Computed values

At the RPBE//r2SCAN+rVV10 level, the etch step COF2(g) → COF (on 2 Si) + F (on 1 Si) (COF2 breaking its C-F bond) on p(2×2) asymmetric-dimer reconstruction of bare Si(100) (lateral cell area of 1.18 nm²) (remark: not checked against measurements) shows an adsorption energy before reaction (negative if bound) of -0.77 eV and a reaction energy (from the separated reactants to the product) of -2.33 eV.
According to ωB97M-V//r2SCAN+rVV10, the reaction O-Ru(EtCp)* + H2O → O-Ru(OH)* + EtCpH (co-reactant's ligand exchange; following O-H* + Ru(EtCp)(dmpd) → O-Ru(EtCp)* + Hdmpd; the grafted Ru is bonded to one O and one OH of the surface; dmpd = 2,4-dimethylpentadienyl) on OH-terminated α-cristobalite SiO2(101), 4.9 single SiOH/nm² (1.63 nm² slab cell) (remark: not checked against measurements) has an adsorption energy before reaction (negative if bound) of -0.87 eV, a reaction energy (from the separated reactants to the separated products) of 3.02 eV, a reaction energy (from the separated reactants to the separated products, at the best site found) of 2.62 eV, a reaction energy (from the separated reactants to the adsorbed products, before desorption) of 0.31 eV and a desorption energy of the gaseous product of 2.71 eV.
At the rev-vdW-DF2//r2SCAN+rVV10 level, the reaction SiCl2(g) → SiCl2* (addition to dangling bonds; the Si atom bridges the two sites) at the two atoms of one dimer (bare Ge and bare Ge) on otherwise H-covered Si(001)-2×1 (2.36 nm² cell) (remark: not checked against measurements; one of the step's bonds has already formed) shows an adsorption energy before reaction (negative if bound) of -1.15 eV.
According to HSE06-D3(BJ)//r2SCAN+rVV10 with a ωB97M-V cluster correction, the etch step (*Ge)SiI3 + I2(g) → *GeI + SiI4(g) (I2 breaking the last Si-Ge back bond) on H-terminated Ge(111) (one H per surface Ge atom) (periodic slab with a lateral area of 1.25 nm²) (remark: not checked against measurements) has an adsorption energy before reaction (negative if bound) of -0.58 eV, a reaction energy (from the separated reactants to the separated products) of -1.07 eV, a reaction energy (from the separated reactants to the adsorbed products, before desorption) of -1.75 eV and a desorption energy of the gaseous product of 0.68 eV.